| formula | symmetry | case | functional | remark | result |
|---|---|---|---|---|---|
| Cs3LaY2S6 | Cm | - | DFT-PBEsol | - | minimum optical phonon frequency ω_min at the Γ point (imaginary modes negative) 56.54 cm^-1; average high-frequency dielectric constant 5.136; long-wavelength index of refraction (isotropic average) 2.266 |
| Sb3AlAs4 | P3m1 | using the In3AlAs4 cell parameters | hybrid DFT (HSE06) | - | minimum optical phonon frequency ω_min at the Γ point (imaginary modes negative) -45.01 cm^-1 |
| Ni3AuIn4 | Im-3m | - | hybrid DFT (HSE06) | - | minimum optical phonon frequency ω_min at the Γ point (imaginary modes negative) 20.80 cm^-1 |
| Cu3Co4Ge2 | P-3m1 | - | DFT (r2SCAN) | doubtful | minimum optical phonon frequency ω_min at the Γ point (imaginary modes negative) 94.60 cm^-1 |